Calculations on an O atom (bonded to 2 In, 1 Ga and 1 Zn; 2.85 Å from the defect) at an O vacancy (charge +2; the missing O was bonded to 2 In and 2 Zn; nearest metals In at 2.4 Å, In at 2.4 Å, Zn at 2.6 Å, Zn at 3.4 Å and Zn at 3.5 Å) in amorphous 2:1:3 indium-gallium-zinc oxide with LAK on r2SCAN geometries (remark: such values missed their lab check; a learned potential made the glass) yield a quadrupole coupling C_Q of ¹⁷O of 1.85 MHz.
With HSE06 on r2SCAN geometries, we obtain for an O atom (bonded to 3 In and 1 Ga at 1.89 to 2.40 Å) in non-crystalline In-Ga oxide of metal composition In:Ga = 2:1 (no defects, quench #8) (remark: such values missed their lab check; a learned potential made the glass) a quadrupole coupling C_Q of ¹⁷O of 1.69 MHz.
With DFT-r2SCAN, we obtain for an O atom (bonded to 2 Ga and 1 Zn; 3.30 Å from the defect) at an O vacancy (charge 0; the missing O was bonded to 3 Ga and 1 Zn; nearest metals Ga at 1.6 Å, Ga at 1.8 Å, Ga at 2.1 Å, Zn at 2.7 Å and Ga at 3.5 Å) in amorphous Ga-Zn oxide (Ga:Zn = 5:1) (remark: such values missed their lab check; a learned potential made the glass) a quadrupole coupling C_Q of ¹⁷O of 4.61 MHz and a field-gradient asymmetry η of 0.46.